Calculated properties

PBEsol ΔSCF on r²SCAN+rVV10 geometries gives a surface Mo atom (bonded to 10 Mo, and to N of the adsorbate; 0.1 Å above the adsorbate-free surface's top heavy atom) beside intact adsorbed NH3 on bare Mo(110) (coverage 0.89 per nm²) a Mo 3d5/2 binding energy (referenced to the Fermi level, calibrated to one measured line) of 227.82 eV and a Mo 3d5/2 core-level shift with respect to the substrate line of -0.07 eV.